Calculated properties

Q: What does r²SCAN give for Sc3ZrFe [Pnma]?
A: The ΔEf is 0.1 eV/atom.